We ran r2SCAN meta-GGA on PtZnGa (P6_3/mmc, #194) and found that its net spin moment is 0.00 μ_B/atom.

When Pd21Pb2P6 (Fm-3m) is calculated with OFR2, the net spin moment is 0.00 μ_B/atom.

We ran r2SCAN meta-GGA on HgSi29N40 (Pm, #6) and found that its net spin moment is 0.00 μ_B/atom.

We ran r2SCAN meta-GGA on Li5GeP3 (C2/c, #15) and found that its net spin moment is 0.00 μ_B/atom.